In3GaPSb3(010) surface (space group Cm, monoclinic) (4.4 Å film) was studied in GAM (remark: doubtful: it includes the strain energy of another functional's geometry), where its surface energy equals 0.24 J/m2.
HgC4N2H4Br2(100) surface (space group C2/m, monoclinic) (11.9 Å film) was studied in PBEsol, where its surface energy equals 0.05 J/m2.
Within PBEsol, HgSnSe(11-20) surface (space group P3m1, trigonal) (8.3 Å film) is found to have a surface energy of 0.30 J/m2.
Cs2TlAs(010) surface (space group P21/m, monoclinic) (5.0 Å film) was studied in PBEsol, where its surface energy equals 0.20 J/m2.
Within PET-OMat-S (machine-learned potential), the (100) surface of Pt8Al (space group I4/mmm) (4.1 Å film) is found to have a surface energy of 2.01 J/m2.
Within r2SCAN, the (010) surface of La2PtSn2 (space group C2/m) (4.6 Å film) is found to have a surface energy of 1.06 J/m2.
Within HSE06, TlHfS2F(010) surface (space group P21/m, monoclinic) (7.3 Å film) is found to have a surface energy of 0.39 J/m2.
Ag2CuSbTe4(100) surface (space group I-42m, tetragonal) (6.2 Å film) was studied in SevenNet-l3i5 (machine-learned potential), where its surface energy equals 0.27 J/m2.
Within MACE-MPA-0 (machine-learned potential), Co3Cu5(11-20) surface (space group R-3m, rhombohedral) (4.9 Å film) is found to have a surface energy of 1.81 J/m2.
Within PBEsol, KGeNO(100) surface (space group Pca21, orthorhombic) (14.4 Å film) is found to have a surface energy of 0.87 J/m2.
Within HSE06, the (110) surface of Ti2RuRh (space group Fm-3m) (6.5 Å film) (remark: doubtful: it includes the strain energy of another functional's geometry) is found to have a surface energy of 2.19 J/m2.
InGaAl2N4(010) surface (space group C2/m, monoclinic) (4.5 Å film) was studied in PBEsol, where its surface energy equals 2.50 J/m2.
ZrNi2Cu(100) surface (space group I4/mmm, tetragonal) (5.7 Å film) was studied in LDA (remark: doubtful: it includes the strain energy of another functional's geometry), where its surface energy equals 2.33 J/m2.
Within LDA, ZrIrPdAl(110) surface (space group F-43m, cubic) (4.5 Å film) (remark: doubtful: it includes the strain energy of another functional's geometry) is found to have a surface energy of 1.74 J/m2.
The (010) surface of Pd5Te (space group C2/m) (11.9 Å film) was studied in HSEsol (remark: doubtful: it includes the strain energy of another functional's geometry), where its surface energy equals 1.55 J/m2.
The (11-20) surface of SrUO4 (space group R-3m) (3.9 Å film) was studied in HSE06, where its surface energy equals 0.57 J/m2.
W2MoVO8(010) surface (space group Cmmm, orthorhombic) (6.8 Å film) was studied in PBEsol, where its surface energy equals 1.10 J/m2.
Within SevenNet-0 (machine-learned potential), Ni3GeSi(11-20) surface (space group P-6m2, hexagonal) (9.5 Å film) is found to have a surface energy of 1.23 J/m2.
Within PET-OMat-S (machine-learned potential), SrZnGa(100) surface (space group Imm2, orthorhombic) (4.6 Å film) is found to have a surface energy of 0.63 J/m2.
perovskite CaNbO3(001) surface (5.5 Å film) was studied in mBEEF (remark: doubtful: it includes the strain energy of another functional's geometry), where its surface energy equals 1.11 J/m2.
The (100) surface of YNi2Al2 (space group I4/mmm) (7.9 Å film) was studied in LDA (remark: doubtful: it includes the strain energy of another functional's geometry), where its surface energy equals 1.80 J/m2.
Within HISS, the (110) surface of TiPd (space group P4/mmm) (3.9 Å film) (remark: doubtful: it includes the strain energy of another functional's geometry) is found to have a surface energy of 1.88 J/m2.
Within r2SCAN+D3(BJ)-ATM, Sc6Sn2O(0001) surface (space group P-3m1, trigonal) (15.3 Å film) is found to have a surface energy of 1.47 J/m2.
The (010) surface of MgCd2Hg2Te5 (space group Imm2) (6.9 Å film) was studied in MACE-MPA-0 (machine-learned potential), where its surface energy equals 0.17 J/m2.